First-principles data

transition-state theory on r²SCAN+rVV10 (no better than guessing on published processes) gives the initial uptake of WCl5 after the inhibitor (dimethylamino)trimethylsilane (100 Pa; a layer with a one-molecule gap in each cell wherever it stays) on bare W(110) surface relative to amorphous SiO$_{2}$ with 4.1 OH nm⁻² (precursor pressure of 10 Pa) (remark: this method missed its lab check on sticking probabilities; first steps on ideal surfaces, not a film's selectivity; one patch of a glass that a learned potential made; the slab has a lower form; this approach missed its lab check on selectivity; uptake on W(110) may be too high) a log10 of the ratio of the uptake rate on W(110) to that on SiO$_{2}$ at 250 °C of 2.9.